Computed values

AsRh2 (100) [Fm-3m, #225]; DFT-r2SCAN; surface energy σ 1.77 J/m^2
Ag4F4K3N4NaO12 (100) [Pm, #6]; DFT-r2SCAN; surface energy σ 0.25 J/m^2
Hg3AuSi2OF13 [P1], (-111) surface; DFT-r2SCAN (remark: perhaps lowered by a distortion); surface energy σ 0.34 J/m^2
BOs3Pa (11-22) [P-6m2, #187]; DFT-r2SCAN; surface energy σ 2.01 J/m^2
CoFeMn (01-11) [P-3m1, #164]; DFT-r2SCAN; surface energy σ 2.23 J/m^2
α-As2Te3 [C2/m], (40-1) surface; r²SCAN+rVV10; surface energy σ 0.28 J/m^2
Cr4LiSe5 (112) [I4/m, #87]; r²SCAN+rVV10; surface energy σ 0.74 J/m^2
Mn4NbZr (10-14) [R3m, #160]; r²SCAN+rVV10; surface energy σ 2.43 J/m^2
La2MgO6Si (10-14) [R-3, #148]; DFT-r2SCAN; surface energy σ 1.29 J/m^2
ZrMn2Ru3 [P-3m1], (01-11) surface; DFT-r2SCAN; surface energy σ 2.29 J/m^2
K2Si8Sr3 (221) [P-43m, #215]; DFT-r2SCAN (remark: perhaps lowered by a distortion); surface energy σ 0.40 J/m^2
Br2Cl4ORu2 (10-1) [Cm, #8]; r²SCAN+rVV10; surface energy σ 0.16 J/m^2
HfNaO6RbTe (311) [F-43m, #216]; r²SCAN+rVV10; surface energy σ 1.44 J/m^2
LiGe [R-3m], (10-11) surface; DFT-r2SCAN; surface energy σ 0.43 J/m^2
Bi2O6Ru (100) [P-1, #2]; DFT-r2SCAN (remark: may be polar); surface energy σ 0.73 J/m^2
La3Ni26 (10-10) [P-3m1, #164]; DFT-r2SCAN; surface energy σ 1.92 J/m^2
K4CdSF4 [I4/mmm], (110) surface; DFT-r2SCAN; surface energy σ 0.29 J/m^2
BaMnO3 (barium manganese trioxide) [P-6m2, #187], (10-13) slab; DFT-r2SCAN; surface energy σ 1.16 J/m^2
D8m pentavanadium trisilicide (111); DFT-r2SCAN; surface energy σ 2.59 J/m^2
Co4Fe3 (11-1) [C2/m, #12]; DFT-r2SCAN; surface energy σ 2.83 J/m^2
C4GaV8 (001) [C2/m, #12]; DFT-r2SCAN; surface energy σ 2.51 J/m^2
CaCO3 (calcium carbonate) [P-1, #2], (-111) slab; DFT-r2SCAN; surface energy σ 0.44 J/m^2 [lab value: CaCO3 (R-3c): surface energy 0.23 J/m² (experimental)]
Ca9Nb7O24 [P-1], (001) surface; DFT-r2SCAN; surface energy σ 1.13 J/m^2
BiO4Pa (101) [I41/amd, #141]; DFT-r2SCAN; surface energy σ 0.76 J/m^2